Calculated properties

Q: What does harmonic transition-state theory on optB88-vdW//rev-vdW-DF2 give for the reaction CH3OH* → CH3O* + H* on Mo(110) precovered with 1.7 C6H6 per nm² (1.75 nm² cell) (remark: the same calculation in rev-vdW-DF2 missed its lab check on clean surfaces' barriers; any barrier to entering the layer is left out)?
A: The log10 of the reactive uptake coefficient at 300 °C, excluding site blocking by the layer is 0.0.

Task: estimate the harmonic transition-state theory on optB88-vdW//rev-vdW-DF2 result for Ir(acac)(CO)2* = Ir(CO)2* + acac* on Ir(211) (Al precoverage 4.4 nm⁻²) (1.82 nm² cell, acac: acetylacetonate) (remark: the same calculation in rev-vdW-DF2 missed its lab check on clean surfaces' barriers; no saddle, as the path falls straight to the products; may be too fast, as any rise to the separated fragments isn't counted).
Answer: log10 of the fraction of gas-phase collisions with the surface that lead to reaction at 300 °C 0.0

Q: What does harmonic transition-state theory on rev-vdW-DF2 give for the reaction Ru(cymene)(chd)* → Ru(cymene)* + chd* on Ru(10-15) precovered with 5.9 NH per nm² (1.69 nm² cell, chd: 1,3-cyclohexadiene, cymene: p-cymene) (remark: this method missed its lab check on clean surfaces' barriers; the layer rearranges into a higher form than its reference, and a lower one may exist; the search may have missed a lower arrangement of the layer; may be too fast, as any rise to the separated fragments isn't counted)?
A: The log10 of the reactive uptake coefficient at 300 °C, excluding site blocking by the layer is 0.0.

Task: estimate the harmonic transition-state theory on r²SCAN+rVV10//rev-vdW-DF2 result for the reaction (CH3)2NNH2* → N(CH3)2* + NH2* on Rh(111) precovered with 1.3 hfac per nm² (1.57 nm² cell, hfac: hexafluoroacetylacetonate) (remark: the same calculation in rev-vdW-DF2 missed its lab check on clean surfaces' barriers; any barrier to entering the layer is left out; the slab's lower magnetic state isn't used; may be too fast, as any rise to the separated fragments isn't counted).
Answer: log10 of the reactive uptake coefficient at 300 °C, excluding site blocking by the layer 0.0